Simulation summary

| compound | system | functional | remark | Gibbs adsorption energy within the harmonic approximation at 200 °C and 10 Pa [eV] | Gibbs adsorption energy within the harmonic approximation at 300 °C and 10 Pa [eV] | Gibbs adsorption energy within the harmonic approximation at 400 °C and 10 Pa [eV] |
|---|---|---|---|---|---|---|
| MeCpH adsorbed on Ir(211) | MeCpH: 1-methylcyclopentadiene | RPBE//rev-vdW-DF2 | the same calculation in rev-vdW-DF2 missed its lab check on binding energies | -0.47 | -0.17 | 0.13 |
| CH3F adsorbed on the Rh(111) surface | - | optB88-vdW//rev-vdW-DF2 | the same calculation in rev-vdW-DF2 missed its lab check on binding energies | 0.70 | 0.89 | 1.08 |
| cyclic CH(CH2CH3)CH2CH2CH2CH2 adsorbed on the Ru(0001) surface | - | optB88-vdW//rev-vdW-DF2 | the same calculation in rev-vdW-DF2 missed its lab check on binding energies | 0.25 | 0.52 | 0.77 |
| AlH3(N(CH3)3) adsorption on Al-terminated Al3Ti(110) | - | RPBE//rev-vdW-DF2 | the same calculation in rev-vdW-DF2 missed its lab check on binding energies | 0.72 | 0.99 | 1.27 |
| CH3NCH2 adsorbed on TiN(100) exposing both N and Ti atoms | - | r²SCAN+rVV10//rev-vdW-DF2 | the same calculation in rev-vdW-DF2 missed its lab check on binding energies | 0.09 | 0.34 | 0.59 |
| CH2NH adsorbed on the Mo/N-terminated (001) surface of β-Mo2N | - | optB88-vdW//rev-vdW-DF2 | the same calculation in rev-vdW-DF2 missed its lab check on binding energies | -1.15 | -0.87 | -0.60 |
| Al(CH3CH(CH2)CH3)2(iPr-amd) adsorbed on Al/Co-terminated CoAl(110) | iPr-amd: N,N'-diisopropylacetamidinate | rev-vdW-DF2 | this method missed its lab check on binding energies | 0.23 | 0.60 | 0.96 |
| CH3NH2 adsorbed on CoSi(100) exposing both Co and Si atoms | - | RPBE//rev-vdW-DF2 | the same calculation in rev-vdW-DF2 missed its lab check on binding energies | 0.46 | 0.71 | 0.95 |
| SiBr3I adsorbate on a Mo/Si-terminated (110) slab of tetragonal MoSi2 | - | rev-vdW-DF2 | this method missed its lab check on binding energies | -1.43 | -1.17 | -0.91 |
| CHCNH2 adsorbed on the Co(0001) surface | - | optB88-vdW//rev-vdW-DF2 | the same calculation in rev-vdW-DF2 missed its lab check on binding energies | -1.66 | -1.39 | -1.12 |
| BHF2 adsorbed on Mo(321) | - | r²SCAN+rVV10//rev-vdW-DF2 | the same calculation in rev-vdW-DF2 missed its lab check on binding energies | -0.21 | 0.04 | 0.28 |
| CH3I adsorbed on Al-terminated Al3Ta(110) | - | optB88-vdW//rev-vdW-DF2 | the same calculation in rev-vdW-DF2 missed its lab check on binding energies | 0.59 | 0.80 | 1.01 |
| Ru(acac)3 adsorbed on Al-terminated RuAl(100) | acac: acetylacetonate | r²SCAN+rVV10//rev-vdW-DF2 | the same calculation in rev-vdW-DF2 missed its lab check on binding energies | -1.70 | -1.34 | -0.97 |
| MoOBr2 adsorbed on the Si-terminated Mo3Si(110) surface | - | rev-vdW-DF2 | this method missed its lab check on binding energies | -2.69 | -2.38 | -2.08 |
| Al(CH3CH(CH2)CH3)2(EtCp) adsorbed on Al/Ir-terminated IrAl(110) | - | optB88-vdW//rev-vdW-DF2 | the same calculation in rev-vdW-DF2 missed its lab check on binding energies | -1.43 | -1.07 | -0.71 |
| Al(C2H5)I2(ads) on Al-terminated CuAl2(001), θ phase | - | rev-vdW-DF2 | this method missed its lab check on binding energies | -0.60 | -0.33 | -0.05 |
| CH3 adsorbed on CoSi2(110) exposing both Co and Si atoms | - | r²SCAN+rVV10//rev-vdW-DF2 | the same calculation in rev-vdW-DF2 missed its lab check on binding energies | -0.97 | -0.73 | -0.49 |
| Al(CH3CH(CH2)CH3)I2 adsorbed on Al/Sc-terminated Al3Sc(111) | - | r²SCAN+rVV10//rev-vdW-DF2 | the same calculation in rev-vdW-DF2 missed its lab check on binding energies; some starts fell apart, so it may be short-lived | -1.06 | -0.78 | -0.49 |
| AlCl2I adsorbed on Al-terminated γ-TiAl(110) | - | r²SCAN+rVV10//rev-vdW-DF2 | the same calculation in rev-vdW-DF2 missed its lab check on binding energies; some starts fell apart, so it may be short-lived; the slab's lower magnetic state isn't used | -0.89 | -0.62 | -0.35 |
| CO* on NiSi(010) (Ni/Si termination, cell with b < a < c) | - | RPBE//rev-vdW-DF2 | the same calculation in rev-vdW-DF2 missed its lab check on binding energies | 0.27 | 0.50 | 0.72 |
| CH2CHCHO adsorbed on the Cu(111) surface | - | r²SCAN+rVV10//rev-vdW-DF2 | the same calculation in rev-vdW-DF2 missed its lab check on binding energies | 0.03 | 0.30 | 0.57 |
| WCl3 adsorbed on Si-terminated tetragonal WSi2(112) | - | r²SCAN+rVV10//rev-vdW-DF2 | the same calculation in rev-vdW-DF2 missed its lab check on binding energies | -3.90 | -3.62 | -3.34 |
| SiH3F adsorbed on Ti5Si3(0001) exposing both Si and Ti atoms | - | r²SCAN+rVV10//rev-vdW-DF2 | the same calculation in rev-vdW-DF2 missed its lab check on binding energies; run without spin, with rev-vdW-DF2's change with spin added; the program warned about an electronic state | -1.47 | -1.21 | -0.95 |
| SiHF3 adsorbed on the Si-terminated NbSi2(10-12) surface | - | rev-vdW-DF2 | this method missed its lab check on binding energies; some starts fell apart, so it may be short-lived | 0.86 | 1.08 | 1.29 |
| CH2CCH2 adsorbed at the Si-terminated (011) face of MnP-structured RhSi, with axes b < a < c | - | rev-vdW-DF2 | this method missed its lab check on binding energies | -0.44 | -0.16 | 0.11 |
| TaI4(ads) on nitrogen-terminated ε-TaN(10-11) | - | rev-vdW-DF2 | this method missed its lab check on binding energies; some starts fell apart, so it may be short-lived | -4.00 | -3.71 | -3.42 |
| adsorbed Br atom on the Si-terminated HfSi(210) surface (b < c < a) | - | rev-vdW-DF2 | this method missed its lab check on binding energies | -2.54 | -2.34 | -2.14 |
| SiBr2 adsorbed on C49 TiSi2(021) with Si termination (a < c < b setting) | - | r²SCAN+rVV10//rev-vdW-DF2 | the same calculation in rev-vdW-DF2 missed its lab check on binding energies; some starts fell apart, so it may be short-lived | -1.21 | -0.95 | -0.69 |
| IrCl3 on the silicon-terminated IrSi(011) surface, Miller index referred to axes b < a < c | - | optB88-vdW//rev-vdW-DF2 | the same calculation in rev-vdW-DF2 missed its lab check on binding energies; a bond is so stretched that an adsorbate may be little more than its pieces; some starts fell apart, so it may be short-lived | -3.28 | -2.99 | -2.71 |
| Ru(C6H6)(chd) adsorbed on Ru/Si-terminated CsCl-type RuSi(110) | chd: 1,3-cyclohexadiene | rev-vdW-DF2 | this method missed its lab check on binding energies | 0.51 | 0.79 | 1.06 |
| SiHF3 on Ni-terminated δ-Ni2Si(100), axes b < a < c | - | rev-vdW-DF2 | this method missed its lab check on binding energies; some starts fell apart, so it may be short-lived | 0.15 | 0.40 | 0.64 |
| CH3CH2CH3 adsorbed on Ni(111) | - | r²SCAN+rVV10//rev-vdW-DF2 | the same calculation in rev-vdW-DF2 missed its lab check on binding energies | 0.62 | 0.84 | 1.05 |